Formula  Space group  Method  RPA atomic volume [Å3/atom]
NaRhGeO4  P-6, no. 174  the RPA on the volume (on PBEsol's orbitals)  10.08